DFT results

| crystal | symmetry | case | method | result |
|---|---|---|---|---|
| Ca3Hg2 | P4/mbm | - | AM05 | density of electronic states g(E) within roughly 0.2 eV on either side of the Fermi level 0.749 states/eV per atom |
| Pt2Mo-type MoNi₂ | - | +1% biaxial strain in the (001) plane | DFT (PBEsol) | lattice parameter along the a axis 2.616 Å; unit-cell parameter b 3.650 Å; c 7.562 Å; crystallographic density Dx 9.812 g/cm³; average nearest-neighbour interatomic distance 2.504 Å; min. Ni–1NN distance 2.504 Å |
| 3C-germanium carbide | - | +1% biaxial strain in the (001) plane | DFT-LDA | CBM effective mass 0.33 mₑ |
| nitinol | P4/nmm, No. 129 | at 7.5 GPa | DFT (PBE) | density of electronic states g(E) within roughly 0.2 eV on either side of the Fermi level 1.170 states/eV per atom; mean Fermi speed 2.280 10⁵ m/s; enthalpy relative to the P6̄m2 phase -210.8 meV atom⁻¹ |